Computed values

formula & case & theory & remark & result \\
\hline
the aqueous oxidation of the Si-H bond of SiH(GeH3)2-H (a cluster model of SiGe) by H2O2 with F⁻ & 3 further explicit waters, etchant at 1 mol/L, its parts already together, multistep oxidation & r2SCAN-D4/SMD//B3LYP-D4 & this method missed its lab check & Gibbs free energy of activation ΔG‡ at 25 °C for the greatest climb from the reactants or any previously reached minimum 80.1 kJ mol⁻¹; log10 of the reaction rate per bond in 1/s from the Eyring equation at 25 °C with the preassociated etchant complex at 1 M -1.2 \\
wet-chemical oxidation of the Si-H bond in Si(OH)$_{3}$-H with an aqueous H$_{2}$SO$_{5}$ solution & 3 extra explicit H2O, preassociated etchant at 1 mol/L, multistep oxidation & LC-ωPBE-D3(BJ)/SMD//B3LYP-D4 & this method missed its lab check & Gibbs free energy of activation ΔG‡ at 25 °C for the greatest climb from the reactants or any previously reached minimum 111.7 kJ mol⁻¹; log10 of the reaction rate per bond in 1/s from the Eyring equation at 25 °C with the preassociated etchant complex at 1 M -6.8 \\
aqueous cleavage of the Si-O bond of Si(NH2)2(OH)-OSiH3 (a cluster model of silicon oxynitride) by HO2⁻ (keeping its O-O bond) & 3 additional explicit H₂O, etchant at 1 mol L⁻¹, alternative pathway (associative) rather than the lowest found & ωB97M-V/SMD//B3LYP-D4 & this method missed its lab check & Gibbs free energy of activation ΔG‡ at 25 °C for the greatest climb from the reactants or any previously reached minimum 62.1 kJ mol⁻¹ \\
the aqueous cleavage of the Si-O bond of Si(OH)3-OSi(OSiH3)3 (a cluster model of SiO2) by OH⁻ & 3 further explicit waters, etchant at 1 mol/L, associative path & PBE0-D3(BJ)/SMD//B3LYP-D4 & this method missed its lab check & Gibbs free energy of activation ΔG‡ at 25 °C for the greatest climb from the reactants or any previously reached minimum 59.8 kJ mol⁻¹; log10 of the per-bond transition state theory rate in s⁻¹ at 25 °C in 1 M etchant 2.3 \\
the aqueous cleavage of the Ti-N bond of TiF3-NHTi(OH)3 (a cluster model of the oxidised surface of a nitride of Ti) by F⁻ & 3 further explicit waters, etchant at 1 mol/L, a path on which the metal first binds the new group & ωB97M-V/C-PCM//B3LYP-D4 & this method missed its lab check; the metal has fewer neighbors than in many solids, so may react far more easily than its film; the metal may hold too few waters; ωB97M-V's barriers on metals are below measured ones; forms with a further bridge, which can be much lower, were left out & Gibbs free energy of activation ΔG‡ at 25 °C for the greatest climb from the reactants or any previously reached minimum 37.1 kJ mol⁻¹; log10 of the per-bond transition state theory rate in s⁻¹ at 25 °C in 1 M etchant 6.3 \\
the aqueous cleavage of the Si-O bond of SiH(GeH3)2-OH (a cluster model of SiGe) by F⁻ & 3 further explicit waters, etchant at 1 mol/L, an alternative to the lowest path found, associative path & ωB97M-V/C-PCM//B3LYP-D4 & this method missed its lab check; rough, as a constrained structure stands in for a saddle & Gibbs free energy of activation ΔG‡ at 25 °C for the greatest climb from the reactants or any previously reached minimum 94.2 kJ mol⁻¹ \\
OH⁻ attack on the Ge-O bond of Ge(OH)$_{3}$-OH in water & plus 3 explicit H2O, etchant conc. 1 M, proceeding associatively & LC-ωPBE-D3(BJ)/SMD//B3LYP-D4 & this method missed its lab check & Gibbs free energy of activation ΔG‡ at 25 °C for the greatest climb from the reactants or any previously reached minimum 40.3 kJ mol⁻¹; log10 of the per-bond transition state theory rate in s⁻¹ at 25 °C in 1 M etchant 5.7 \\
aqueous reaction GeF$_{3}$-OSi(OH)$_{3}$ + HCl (Ge–O cleavage, Ge silicate cluster model) & 3 additional explicit water molecules, 1 M preassociated etchant, associative pathway & LC-ωPBE-D3(BJ)/SMD//B3LYP-D4 & this method missed its lab check & Gibbs free energy of activation ΔG‡ at 25 °C for the greatest climb from the reactants or any previously reached minimum 28.3 kJ mol⁻¹; log10 of the reaction rate per bond in 1/s from the Eyring equation at 25 °C with the preassociated etchant complex at 1 M 7.8 \\
NH$_{3}$-promoted aqueous-phase hydrolysis of the Si-Ge linkage in the SiH(GeH$_{3}$)$_{2}$-GeH$_{3}$ cluster representing SiGe & 3 additional explicit H₂O, etchant at 1 mol L⁻¹, alternative pathway (associative) rather than the lowest found & ωB97M-V/SMD//B3LYP-D4 & this method missed its lab check; rough, as a constrained structure stands in for a saddle; a structure keeps a stray imaginary mode; ωB97M-V's barriers for Ge and SiGe are far above those from measured etch rates & Gibbs free energy of activation ΔG‡ at 25 °C for the greatest climb from the reactants or any previously reached minimum 84.3 kJ mol⁻¹ \\
N(CH$_{3}$)$_{4}$⁺-assisted Ge–Si cleavage by aqueous OH⁻ in the Ge(OH)$_{3}$-SiH$_{3}$ model of SiGe & 3 additional explicit water molecules, 1 M preassociated etchant, associative pathway & r2SCAN-D4/SMD//B3LYP-D4 & this method missed its lab check; ωB97M-V's barriers for Ge and SiGe are far above those from measured etch rates & Gibbs free energy of activation ΔG‡ at 25 °C for the greatest climb from the reactants or any previously reached minimum 86.8 kJ mol⁻¹; log10 of the reaction rate per bond in 1/s from the Eyring equation at 25 °C with the preassociated etchant complex at 1 M -2.4 \\
the aqueous cleavage of the B-O bond of [B(OH)3-OSiH3]⁻ (a cluster model of borosilicate glass) by HF & 3 further explicit waters, etchant at 1 mol/L, dissociative path & LC-ωPBE-D3(BJ)/SMD//B3LYP-D4 & this method missed its lab check & Gibbs free energy of activation ΔG‡ at 25 °C for the greatest climb from the reactants or any previously reached minimum 36.7 kJ mol⁻¹; log10 of the per-bond transition state theory rate in s⁻¹ at 25 °C in 1 M etchant 6.4 \\
aqueous-phase attack of the HF$_{2}$⁻ ion that cleaves the Si–N bond of SiF$_{3}$-NHSiF$_{3}$ (a cluster representing silicon nitride) & plus 3 explicit H2O, etchant conc. 1 M, proceeding associatively & LC-ωPBE-D3(BJ)/SMD//B3LYP-D4 & this method missed its lab check; ωB97M-V's Si-N barriers are far below those from measured etch rates & Gibbs free energy of activation ΔG‡ at 25 °C for the greatest climb from the reactants or any previously reached minimum 37.7 kJ mol⁻¹; log10 of the per-bond transition state theory rate in s⁻¹ at 25 °C in 1 M etchant 6.2 \\
hydrolytic cleavage of the Si-C linkage of Si(OH)$_{3}$-CF$_{3}$ by H$_{3}$O⁺(aq) (cluster model, low-k film as deposited or plasma-treated) & plus 3 explicit H2O, etchant conc. 1 M, proceeding associatively & ωB97M-V/C-PCM//B3LYP-D4 & this method missed its lab check; probably too high, as the hydronium must stay beside the bond & Gibbs free energy of activation ΔG‡ at 25 °C for the greatest climb from the reactants or any previously reached minimum 168.8 kJ mol⁻¹; log10 of the per-bond transition state theory rate in s⁻¹ at 25 °C in 1 M etchant -16.8 \\
aqueous cleavage of the Si-H bond of Si(OSiH3)(SiH3)2-H (a cluster model of silicon's native oxide) by HF with H3O⁺ & 3 additional explicit water molecules, 1 M preassociated etchant, associative pathway & r2SCAN-D4/SMD//B3LYP-D4 & this method missed its lab check & Gibbs free energy of activation ΔG‡ at 25 °C for the greatest climb from the reactants or any previously reached minimum 70.8 kJ mol⁻¹; log10 of the reaction rate per bond in 1/s from the Eyring equation at 25 °C with the preassociated etchant complex at 1 M 0.4 \\
aqueous cleavage of the Si-C bond of SiF3-C≡CH (a cluster model of a low-k film, as made or after a plasma) by acid hydrolysis with H3O⁺ & 3 additional explicit H₂O, etchant at 1 mol L⁻¹, alternative pathway (associative) rather than the lowest found & ωB97M-V/SMD//B3LYP-D4 & this method missed its lab check; probably too high, as the hydronium must stay beside the bond & Gibbs free energy of activation ΔG‡ at 25 °C for the greatest climb from the reactants or any previously reached minimum 127.0 kJ mol⁻¹ \\
reaction SiF$_{3}$-SiH$_{2}$OH + HF$_{2}$⁻ (Si-Si cleavage, aqueous, Si cluster model) & plus 3 explicit H2O, etchant conc. 1 M, proceeding associatively & PBE0-D3(BJ)/SMD//B3LYP-D4 & this method missed its lab check & Gibbs free energy of activation ΔG‡ at 25 °C for the greatest climb from the reactants or any previously reached minimum 70.2 kJ mol⁻¹; log10 of the per-bond transition state theory rate in s⁻¹ at 25 °C in 1 M etchant 0.5 \\
Ti-O bond cleavage of the Ti silicate cluster model Ti(OSiH$_{3}$)$_{2}$(OH)-OSiH$_{3}$ by acid hydrolysis with H$_{3}$O⁺ in water & 3 additional explicit water molecules, 1 M etchant, hydrolysis & r2SCAN-D4/SMD//B3LYP-D4 & this method missed its lab check; the metal has fewer neighbors than in many solids, so may react far more easily than its film; the metal may hold too few waters; ωB97M-V's barriers on metals are below measured ones; forms with a further bridge, which can be much lower, were left out & Gibbs free energy of activation ΔG‡ at 25 °C for the greatest climb from the reactants or any previously reached minimum 54.9 kJ mol⁻¹; log10 of the per-bond transition state theory rate in s⁻¹ at 25 °C in 1 M etchant 3.2 \\
the aqueous cleavage of the Si-Si bond of SiH(OH)2-SiH3 (a cluster model of silicon) by HF2⁻ with NH4⁺ & 3 further explicit waters, etchant at 1 mol/L, its parts already together, associative path & LC-ωPBE-D3(BJ)/SMD//B3LYP-D4 & this method missed its lab check & Gibbs free energy of activation ΔG‡ at 25 °C for the greatest climb from the reactants or any previously reached minimum 78.4 kJ mol⁻¹; log10 of the reaction rate per bond in 1/s from the Eyring equation at 25 °C with the preassociated etchant complex at 1 M -0.9 \\
water attack on cluster-modeled SiCN (SiF$_{3}$-N(CH$_{3}$)SiH$_{3}$) with Si-N bond rupture in aqueous solution & associative mechanism in pure water, 3 extra explicit H2O, alternative to the lowest-energy path found & ωB97M-V/SMD//B3LYP-D4 & this method missed its lab check; rough, as a constrained structure stands in for a saddle; the vibrations don't confirm a saddle; a structure keeps a stray imaginary mode; ωB97M-V's Si-N barriers are far below those from measured etch rates & Gibbs free energy of activation ΔG‡ at 25 °C for the greatest climb from the reactants or any previously reached minimum 41.1 kJ mol⁻¹ \\
F⁻/NH$_{4}$⁺ etching of the Si-H bond of the Si(GeH$_{3}$)$_{3}$-H cluster (model for SiGe) in water & 3 additional explicit water molecules, 1 M preassociated etchant, associative pathway & LC-ωPBE-D3(BJ)/SMD//B3LYP-D4 & this method missed its lab check & Gibbs free energy of activation ΔG‡ at 25 °C for the greatest climb from the reactants or any previously reached minimum 110.1 kJ mol⁻¹; log10 of the reaction rate per bond in 1/s from the Eyring equation at 25 °C with the preassociated etchant complex at 1 M -6.5 \\
the aqueous cleavage of the Si-N bond of Si(NH2)2(OH)-NHSiH3 (a cluster model of silicon nitride) by HF & 6 further explicit waters, etchant at 1 mol/L, an alternative to the lowest path found, associative path & r2SCAN-D4/SMD//B3LYP-D4 & this method missed its lab check; rough, as a constrained structure stands in for a saddle; ωB97M-V's Si-N barriers are far below those from measured etch rates & Gibbs free energy of activation ΔG‡ at 25 °C for the greatest climb from the reactants or any previously reached minimum 40.5 kJ mol⁻¹ \\
oxidative attack of HO$_{2}$⁻ on the Si–Si bond of the Si(SiH$_{3}$)(OH)$_{2}$–SiH$_{3}$ cluster model of Si in water & stepwise oxidative pathway, 1 M etchant, 6 added explicit waters & LC-ωPBE-D3(BJ)/SMD//B3LYP-D4 & this method missed its lab check & Gibbs free energy of activation ΔG‡ at 25 °C for the greatest climb from the reactants or any previously reached minimum 61.9 kJ mol⁻¹; log10 of the per-bond transition state theory rate in s⁻¹ at 25 °C in 1 M etchant 2.0 \\
aqueous oxidation of the Si-Si bond of SiH(OH)$_{2}$-SiH$_{3}$ (a silicon cluster model) by peracetic acid with HF & 3 extra explicit H2O, preassociated etchant at 1 mol/L, multistep oxidation & LC-ωPBE-D3(BJ)/SMD//B3LYP-D4 & this method missed its lab check & Gibbs free energy of activation ΔG‡ at 25 °C for the greatest climb from the reactants or any previously reached minimum 85.5 kJ mol⁻¹; log10 of the reaction rate per bond in 1/s from the Eyring equation at 25 °C with the preassociated etchant complex at 1 M -2.2 \\
the aqueous cleavage of the Si-H bond of Si(SiH3)F2-H (a cluster model of silicon) by F⁻ with NH4⁺ & 3 further explicit waters, etchant at 1 mol/L, its parts already together, an alternative to the lowest path found, associative path & LC-ωPBE-D3(BJ)/SMD//B3LYP-D4 & this method missed its lab check; rough, as a constrained structure stands in for a saddle & Gibbs free energy of activation ΔG‡ at 25 °C for the greatest climb from the reactants or any previously reached minimum 96.4 kJ mol⁻¹ \\